Simulation summary

Fe3Pd12Ag in #123 / DFT-r2SCAN / saturation magnetization 0.70 T / spin polarization at the Fermi level -48 %
Cs2CO3 in #14 / DFT-r2SCAN / C46 -4.2 GPa
IrPt2Au in #166 / DFT-r2SCAN / plasma energy ħω_p 5.99 eV / RMS Fermi velocity 4.69 ×10⁵ m/s / product of resistivity and mean free path 7.44 ×10⁻¹⁶ Ω m² / smallest intraband plasma frequency 4.78 eV / ω_p,max 6.51 eV / resistivity × MFP along the best axis 6.23 ×10⁻¹⁶ Ω m²
La2MgCoSn in #123 / DFT-r2SCAN / formation energy from the elements -0.35 eV per atom